Computed values

tetragonal Cu3AgBr4 (No. 111), neutral Ag monovacancy (V_Ag), 32-atom supercell, -2% in-plane biaxial strain, (001)-oriented in the ordered crystal's frame, pure-element reservoirs; PBE; energy of formation -0.5 eV
BaSrHfPbO6 (Pmmm); PBEsol; direction-averaged optical dielectric constant 5.060
tetragonal RhNiAl2 (No. 123), (1 1 0) surface, 4.2 Å thick; PBE; surface energy γ 1.7 J m⁻²
cubic CoRu3Si8 (No. 221); r2SCAN (remark: doubtful: it includes the strain energy of another functional's geometry); heat of formation -0.3 eV/atom
θ-Al2O3 (C2/m), (100) surface, 5.7 Å film; MACE-MPA-0 (machine-learned potential); surface energy γ 0.6 J m⁻²; vs experiment: Al2O3 (phase not stated): mean surface energy 0.905 J/m² (polycrystal)
orthorhombic HfTi3O8 (No. 65), neutral Ti monovacancy (V_Ti) (site 2 of 2), 24-site supercell; LDA (remark: doubtful: the moment doesn't fit the electron count, so bands are partly filled on this k-mesh); total magnetic moment per cell 3.099 μB; maximum spin magnetic moment on a single atom 0.295 μB
orthorhombic NaLiC2 (No. 44), (1 0 0) surface, 8.1 Å thick; r2SCAN+D3(BJ); calculated minimum direct band gap 4.001 eV
trigonal Ga5Al3N8 (No. 156); PBEsol; lattice constant a 3.155 Å; c-axis length 20.46 Å
orthorhombic TaW2Mo (No. 35), (0 1 0) surface, 4.5 Å thick; r2SCAN; density of states within about 0.2 eV of the Fermi energy 1.004 states/eV per atom
trigonal FeCoNi (No. 156); PBEsol; lattice constant a 2.457 Å; c-axis length 6.097 Å; ρ 9.036 g/cm^3; mean distance to the closest neighbouring atom 2.457 Å; minimum distance between any two atoms 2.457 Å
hexagonal MoSSe (No. 187), As-on-Se substitution (As_Se), 1 of 8 replaced; LDA (remark: doubtful: it includes the strain energy of another functional's geometry); substitution energy E_sub 1.6 eV
silver subfluoride (Ag2F) (No. 164), Na-on-Ag substitution (Na_Ag), 25% Na-doped; r2SCAN; density of states within about 0.4 eV of the Fermi energy 0.110 states/eV per atom
Pd3B (Pnma), (001) surface, 9.7 Å film; PBE; workfunction 4.8 eV
hexagonal WTiS2Te2 (No. 187); r2SCAN+rVV10; density of states within about 0.4 eV of the Fermi energy 0.407 states/eV per atom; degree of spin polarisation around E_F 16.73 %; maximum spin magnetic moment on a single atom 0.688 μB
AuGaPAs (R3m), (11-20) surface, 3.9 Å film; PBEsol; density of states within about 0.2 eV of the Fermi energy 0.418 states/eV per atom
trigonal In2GaAl3N6 (No. 156), Ge-on-N substitution (Ge_N) (site 6 of 6), 1 of 18 replaced; PBE; substitution energy E_sub 4.4 eV